Computed values

PBEsol on HSE06 geometries run on AlN (aluminum nitride), pair made of the aluminum vacancy and a hafnium-for-aluminum substitution, charge 0, spin 1, about Cs symmetry, nucleus: N with 4 Al at 1.89 to 1.90 Å, 2.9 Å from the atom with the most spin, mean of 2 alike finished: ¹⁴N isotropic hyperfine coupling constant = 1.48 MHz, ¹⁴N anisotropic hyperfine constant b (A∥ = a + 2b) = 1.40 MHz, e²Qq/h (¹⁴N) = 0.11 MHz, local spin population from Voronoi analysis = 0.051 electrons
DFT (r2SCAN) run on ordered Hf0.5Zr0.5O2 (Pc), pair made of an yttrium-for-zirconium substitution and a nitrogen-for-oxygen substitution, polar orthorhombic phase, Hf and Zr in alternate (001) planes, charge 0, on the O site with 2 Hf at 2.04 to 2.13 Å and 1 Zr at 2.17 Å (remark: such values missed their lab check, which had only other elements; the frozen core may make Hf's shifts 10 to 20% too large) finished: ΔEB(Hf 4f) w.r.t. perfect bulk (initial-state approx., 1 atom, 2.6 Å from defect center) = -0.30 eV, ΔEB(Hf 4f) w.r.t. perfect bulk (initial-state approx., 1 atom, 2.8 Å from defect center) = -0.19 eV
r2SCAN+rVV10 run on a 6-atom Pd cluster on bare GaAs(110), lowest flat-lying form (remark: the flat form isn't level) finished: d_min(Pd-Pd) in the cluster = 2.79 Å, minimum distance to surface As atoms = 2.34 Å, qB(cluster) = -1.39 e, cluster net spin magnetic moment from Hirshfeld analysis = 0.0 Bohr magnetons, cluster–substrate binding energy excluding the relaxation of the detached cluster (positive = bound) = 17.68 eV
r2SCAN ΔSCF on r2SCAN+rVV10 geometries run on clean anatase TiO2(101), surface O atom (bonded to 2 Ti, and to Zr of the adsorbate; level with the adsorbate-free surface's top heavy atom; one of 2 alike) beside intact adsorbed ZrCl4, coverage 0.86 per nm² (remark: its lab check passed, but had no case like this) finished: BE(O 1s) relative to E_vac of the surface prior to adsorption (single-line experimental calibration) = 535.75 eV, O 1s BE shift from the substrate signal = 0.17 eV, O 1s CLS in the initial-state approximation, relative to the substrate peak = -0.01 eV, O 1s final-state shift vs. the substrate line = 0.18 eV
DFT (r2SCAN) run on Ni2Si (Pnma), W migration by the vacancy mechanism, on Ni's site, paired with a vacancy of Ni, axes b < a < c finished: Bader charge on W at the saddle point = 0.43 e, m_W at the TS = 0 Bohr magnetons, defect relaxation volume in the saddle-point configuration = 7.8 Å³, shortest W–Si separation in the transition-state geometry = 2.41 Å, shortest W–Ni separation in the transition-state geometry = 2.59 Å
LAK on r2SCAN geometries run on amorphous In-Ga oxide (In:Ga = 1:2), O atom (bonded to 3 In and 1 Ga; 3.47 Å from the defect) at interstitial H (charge +1; as a hydroxyl; nearest metals Ga at 2.3 Å, In at 2.7 Å, Ga at 3.1 Å, In at 3.3 Å and Ga at 3.3 Å) (remark: such values missed their lab check; a learned potential made the glass) finished: ¹⁷O quadrupolar coupling constant C_Q = 3.06 MHz
PBEsol on r2SCAN geometries run on V2AlC (vanadium aluminum carbide) (P63/mmc), vacancy-mediated migration of rhenium, on Al's site, paired with a vacancy of Al (remark: the same calculation in r2SCAN missed its lab check) finished: diffusion activation energy at constant vacancy concentration = 1.45 eV
r2SCAN+rVV10 run on h-La2O3(0001), bare, etch step *La + *OH + HBr(g) → *La-Br + H2O(g) (HBr turning OH into H2O; once the site has reacted with 1 HBr), 1.20 nm² cell finished: change in supercell dipole along the outward surface normal, from the pre-reaction surface to the post-reaction surface free of gaseous products = -0.26 e Å
r2SCAN-D4//ωB97X-D3(BJ) run on gas-phase ligand exchange Co(Me-amd)2 + AlH3 → CoH(Me-amd) + AlH2(Me-amd), Me-amd: N,N'-dimethylacetamidinate (remark: not checked against measurements) finished: ΔH_rxn at 298 K = -58.6 kJ/mol
PBEsol on r2SCAN geometries run on TiB2 (P6/mmm), Rh on B's site (remark: not checked against measurements; may not be converged with the cell's size) finished: heat of solution of rhodium (references: bulk Rh and bulk B) = 6.00 eV
hybrid DFT (HSE06) run on beta-Si3N4 (P63/m), Pd on Si's site, charge -2, spin 1, about Cs symmetry, nucleus: N with 2 Si at 1.66 Å and 1 Pd at 2.05 Å, 2.05 Å from the atom with the most spin finished: ¹⁴N A-tensor eigenvalue of smallest magnitude = 17.9 MHz, ¹⁴N principal hyperfine coupling constant (middle by magnitude) = 20.2 MHz, A(¹⁴N) principal value (largest in magnitude) = 28.3 MHz, core-polarization contribution to the ¹⁴N isotropic hyperfine coupling constant = -3.51 MHz
DFT (r2SCAN) run on Cu (copper) (Fm-3m), substitutional Ni-F pair (both on Cu sites), 108-site supercell, 4.33 Å apart, on lattice sites 4.37 Å apart, sharing 1 host neighbour finished: relaxation volume change ΔV_rel on pairing = 0.1 Å³, max. displacement of a matrix atom = 0.07 Å, q_Bader(Ni) = -0.06 e, d_min(Ni-Cu) = 2.49 Å, off-center displacement of Ni = 0.01 Å, q_Bader(F) = -0.75 e